Calculated properties

r2SCAN on HSE06 geometries predicts that In on Si's site next to a vacancy of Si in diamond cubic Si (space group Fd-3m) (charge -1, spin 1, about D3d symmetry, nucleus: Si with 4 Si at 2.35 to 2.36 Å, 3.91 Å from the atom with the most spin, mean of 12 alike) (remark: rough, as it's sensitive to the k-mesh; the isotropic part lacks core polarization) has an isotropic ²⁹Si hyperfine coupling a of -5.61 MHz and an axial ²⁹Si hyperfine coupling b (A∥ = a + 2b) of -1.33 MHz.